DFT results

Co$_3$Pt$_3$Cu (No. 8) by DFT (PBEsol) → V/N 12.8 Å³/atom
K$_3$CuS$_2$ (No. 141) by DFT (PBEsol) (remark: doubtful) → reciprocal of the direction-averaged inverse hole effective mass 2.478 mₑ
Ti6CuTe2 (P-62m) by PET-MAD-S 1.6 (machine-learned potential) → B$_0$ 122 GPa
SbGa$_3$P$_4$ (No. 156) by vdW-DF → near-Fermi-level density of states (DOS, window half-width ≈ 0.2 eV) 0.295 states/eV per atom
Mo$_2$Cr$_3$C$_2$ (No. 12) by HSE06 hybrid DFT → formation enthalpy 0.38 eV atom⁻¹
ordered MnClBr$_{0.5}$I$_{0.5}$ (No. 8), parallel (FM) spin order by r2SCAN+rVV10 → highest spin magnetic moment among all atomic sites 4.536 μ_B
BSe (No. 166) by HSE06+D3 → theoretical smallest valence-to-conduction band gap at the same k-point 4.035 eV, reciprocal of the direction-averaged inverse hole effective mass 0.590 mₑ
Ti$_4$NbMo$_5$ (No. 123) by DFT (PBEsol) → theoretical energy gap 0.00 eV
C15 TaCo$_2$ (No. 227) by HLE17 → magnetization M 1.13 μB/atom
NaAgO$_2$ (No. 63) by HLE17 → reciprocal of the direction-averaged inverse hole effective mass 2.481 mₑ
HAlSeO$_5$ (No. 15) by HSE06 hybrid DFT → theoretical smallest valence-to-conduction band gap at the same k-point 5.536 eV
Ba$_2$IrInO$_6$ (No. 12) by DFT (PBEsol) → highest spin magnetic moment among all atomic sites 1.056 μ_B
Ba$_2$TiSnO$_6$ (No. 123) by DFT-LDA → formation enthalpy -3.10 eV atom⁻¹
Ru$_2$Ni$_3$PtAl$_6$ (No. 123) by BLYP → near-Fermi-level density of states (DOS, window half-width ≈ 0.4 eV) 0.372 states/eV per atom
MoMnAs (No. 215) by r2SCAN meta-GGA → density 8.152 g/cm^3, average nearest-neighbour interatomic distance 2.436 Å, length of lattice vector a 5.688 Å
Cs$_2$PdO$_2$ (No. 71) by r2SCAN meta-GGA → electron effective mass m* 1.25 mₑ